At the HSE06-D3(BJ)//r2SCAN+rVV10 level, the reaction O-H* + Sn(NMe2)4 → O-Sn(NMe2)3* + HNMe2 (first ligand exchange) on Ge(100)-(2×1):OH,H with one OH and one H per dimer and the OH groups aligned along one side of the row (1.28 nm² cell) (remark: not checked against measurements) shows an adsorption energy before reaction (negative if bound) of -1.19 eV, an energy of reaction between isolated reactants and isolated products of -1.19 eV, an energy of the separated products relative to the separated reactants, at the best site found of -1.29 eV, an E$_{rxn}$ with the gaseous product still adsorbed, relative to the separated reactants of -1.50 eV and a ΔE$_{des}$ of the gaseous product of 0.31 eV.